hydroxyl-covered wurtzite ZnO(0001) (bridging OH coverage 5.6 nm⁻²), tetrakis(dimethylamido)hafnium adsorbed on a full inhibitor layer of butanethiol (bound by BuSH + OH* → C4H9S* + H2O; 5.5 per nm²), 1.44 nm² cell
functional: r²SCAN+rVV10
remark: the polar slab has an unscreened field
shortest Hf–H distance between the molecule and an inhibitor (Hf in the molecule, H in the inhibitor): 3.31 Å
elevation of the precursor's Hf above the highest non-hydrogen atom of the undisturbed layer: 3.9 Å
total Bader charge of the adsorbed molecule: 0.02 e

native cobalt oxide, modelled as wurtzite CoO(0001) with 5.7 bridging OH/nm², HfCl4 adsorbed on a full inhibitor layer of 3-hexyne (bound by hexyne + H* → C6H11*; 2.8 per nm²), 1.40 nm² cell
functional: r²SCAN+rVV10
shortest Hf–H distance between the molecule and an inhibitor (Hf in the molecule, H in the inhibitor): 2.89 Å
elevation of the precursor's Hf above the highest non-hydrogen atom of the undisturbed layer: 2.3 Å
total Bader charge of the adsorbed molecule: 0.00 e

bare Ru(0001), HfCl4 adsorbed on a full inhibitor layer of butyltrihydroxysilane (bound by Si(nBu)(OH)3 → SiC4H11O3* + ½ H2; 5.1 per nm²), 1.57 nm² cell
functional: r²SCAN+rVV10
shortest Hf–H distance between the molecule and an inhibitor (Hf in the molecule, H in the inhibitor): 2.85 Å
elevation of the precursor's Hf above the highest non-hydrogen atom of the undisturbed layer: 1.9 Å
total Bader charge of the adsorbed molecule: 0.01 e

amorphous HfO₂ film surface with an areal OH density of 6.7/nm², tetraisopropoxohafnium adsorbed on a full inhibitor layer of (dimethylamino)trimethylsilane (bound by SiMe3(NMe2) + H* → SiC3H9* + C2H7N; 2.5 per nm²), less one molecule per cell,, 1.19 nm² cell
functional: r²SCAN+rVV10
remark: one patch of a glass that a learned potential made
shortest Hf–H distance between the molecule and an inhibitor (Hf in the molecule, H in the inhibitor): 3.04 Å
elevation of the precursor's Hf above the highest non-hydrogen atom of the undisturbed layer: -0.2 Å
total Bader charge of the adsorbed molecule: 0.00 e